- Al2O3 on cation-terminated In0.5Ga0.5As(001), Ga atom (bonded to 2 O at 1.84 to 1.85 Å and 2 As at 2.42 to 2.46 Å; 1.9 Å from the defect's centre; 0.9 Å into the In0.5Ga0.5As from the interface) at an O vacancy (charge +2; at the interface) in a stack: PBEsol ΔSCF on HSE06 geometries (remark: atoms' shifts narrowly missed their lab check; one small model of the interface; the alloy is an ordered stand-in) Ga 2p BE shift vs. the same atom without the defect 0.37 eV, ΔEB^initial(Ga 2p) vs. the same atom without the defect 0.40 eV, screening part of the defect-induced Ga 2p core-level shift (same atom, with vs. without the defect) -0.03 eV
- interstitial O near the interface of Hf0.5Zr0.5O2/SiO2 on Si(001), 0.9 Å into the amorphous SiO2 from interface 1, the upper (001) face of Si against SiO2, bonded to 2 Si at charge +1, bonded to 2 Si at charge -2: HISS (remark: one site in one model; shallow levels aren't counted; the defect moves or rebonds away from this site; its depth differs with its charge) thermodynamically stable charge state across the entire band gap of Si -2 e
- the gas-phase protolysis Mo(OH)3F3 + H2O → Mo(OH)4F2 + HF: ωB97M-V//ωB97X-D3(BJ) (remark: this method missed its lab check on activation energies) activation enthalpy ΔH‡ at 298 K for the singlet pathway from isolated reactants 39.2 kJ/mol
- a-In-Ga-O (cation ratio In:Ga = 1:1), O atom (bonded to 3 In; 3.07 Å from the defect) at an O vacancy with one H 3.3 Å away (charge -1; as H on metal; the missing O was bonded to 1 In and 2 Ga; the metals nearest to the vacant site are In at 1.5 Å, Ga at 1.7 Å, Ga at 2.7 Å, Ga at 3.5 Å and In at 3.7 Å): LAK on r²SCAN geometries (remark: such values missed their lab check; a learned potential made the glass; metals trap two of the electrons, and in HSE06 such forms are almost never as stable as charge +1) ¹⁷O quadrupolar coupling constant C_Q 4.70 MHz